* Nb<sub>8</sub>Pd (Fmmm): hybrid DFT (HSE06) mean atomic volume 17.4 A^3/atom
* SrSiOSe2 (P212121): DFT (PBEsol) direction-averaged hole mass m<sub>h</sub> (harmonic mean) 0.803 m0
* BaSrP2F10 (Imm2), on the lattice of BaSrB2F10: DFT (PBEsol) CBM effective mass 1.51 m0
* MoCo<sub>3</sub>Si<sub>4</sub> (R3), biaxially strained by -1% in the (0001) plane: OFR2 density of electronic states g(E) within roughly 0.2 eV on either side of the Fermi level 0.726 states/eV per atom
* Fe<sub>9</sub>Al<sub>2</sub>Ge (P-3m1): DFT (PBEsol) v<sub>t</sub> (polycrystal) 3.077 km s⁻¹, Debye temperature derived from elastic moduli 453.7 K
* LuAuPd<sub>4</sub> (F-43m): DFT (r2SCAN) formation enthalpy -0.59 eV/atom
* Lu<sub>2</sub>IrCo (P4/mmm), external pressure of 2.5 GPa: vdW-DF-cx magnetization M 0.08 μB per atom
* C34H26 (P-1), at 1.5 GPa: rVV10 frequency of the lowest Γ-point optical mode (negative values denote imaginary frequencies) 68.91 1/cm